{"formula": "FeMnSi", "sg": "P3m1, #156", "case": "neutral vacant Si site (Va_Si) (next to 5 Fe and 3 Mn), simulation box of 36 atoms", "xc": "optPBE-vdW", "remark": "not the ground state; doubtful: the moment doesn't fit the electron count, so bands are partly filled on this k-mesh", "total spin magnetic moment of the cell [Bohr magnetons]": 25.05, "largest local magnetic moment (spin contribution) [Bohr magnetons]": 2.465}
{"formula": "C2NiPu", "sg": "Amm2, #38", "case": "S-on-C substitution (S_C), 25% S substitution", "xc": "PBEsol+SOC", "total spin magnetic moment of the cell [Bohr magnetons]": 8.928, "largest local magnetic moment (spin contribution) [Bohr magnetons]": 4.395, "max. abs. orbital moment on a single atom [Bohr magnetons]": 2.483}
{"formula": "AlN6Sc4Y", "sg": "P3m1, #156", "case": "neutral vacant Y site (Va_Y), simulation box of 48 atoms", "xc": "DFT (PBEsol)", "total spin magnetic moment of the cell [Bohr magnetons]": 0.993, "largest local magnetic moment (spin contribution) [Bohr magnetons]": 0.139}
{"formula": "Cs2S4Zn3", "sg": "Ibam, #72", "case": "neutral vacant Zn site (Va_Zn) (site 1 of 2), simulation box of 36 atoms", "xc": "r2SCAN+D4", "total spin magnetic moment of the cell [Bohr magnetons]": 2, "largest local magnetic moment (spin contribution) [Bohr magnetons]": 0.294}
{"formula": "orthorhombic ZnSiN2", "sg": "Pna21", "case": "Fe substituting for Si, 1 in 8", "xc": "DFT (r2SCAN)", "total spin magnetic moment of the cell [Bohr magnetons]": 4, "largest local magnetic moment (spin contribution) [Bohr magnetons]": 3.131}
{"formula": "cheremnykhite (O14Pb3TeV2Zn3)", "case": "Sb-on-Pb substitution (Sb_Pb), site fraction 1/6", "xc": "DFT (r2SCAN)", "total spin magnetic moment of the cell [Bohr magnetons]": 1, "largest local magnetic moment (spin contribution) [Bohr magnetons]": 0.148}
{"formula": "MoSe4V", "sg": "Pmma, #51", "case": "Bi-on-Se substitution (Bi_Se) (next to 1 Mo and 2 V), site fraction 1/16", "xc": "rVV10", "total spin magnetic moment of the cell [Bohr magnetons]": 0.000, "largest local magnetic moment (spin contribution) [Bohr magnetons]": 0.000}
{"formula": "anticotunnite Li2O", "case": "P-on-O substitution (P_O), 12.5% P substitution", "xc": "DFT (r2SCAN)", "total spin magnetic moment of the cell [Bohr magnetons]": 1, "largest local magnetic moment (spin contribution) [Bohr magnetons]": 0.443}
{"formula": "Cs2AgCuO4", "sg": "Amm2", "case": "neutral Cu vacancy, 32-atom cell", "xc": "LDA+U", "total spin magnetic moment of the cell [Bohr magnetons]": 3, "largest local magnetic moment (spin contribution) [Bohr magnetons]": 0.673}
{"formula": "MgO4SnZn", "sg": "Cm, #8", "case": "neutral vacant Mg site (Va_Mg) (6-fold site), simulation box of 28 atoms", "xc": "DFT (r2SCAN)", "total spin magnetic moment of the cell [Bohr magnetons]": 2, "largest local magnetic moment (spin contribution) [Bohr magnetons]": 0.849}
{"formula": "α-quartz O2Si", "case": "Li-on-Si substitution (Li_Si), 4.17% Li substitution", "xc": "DFT (PBEsol)", "total spin magnetic moment of the cell [Bohr magnetons]": 3, "largest local magnetic moment (spin contribution) [Bohr magnetons]": 0.510}
{"formula": "AgBr3Pb", "sg": "Pm, #6", "case": "neutral vacant Br site (Va_Br) (site 1 of 3), simulation box of 35 atoms", "xc": "DFT-LDA", "total spin magnetic moment of the cell [Bohr magnetons]": 1, "largest local magnetic moment (spin contribution) [Bohr magnetons]": 0.448}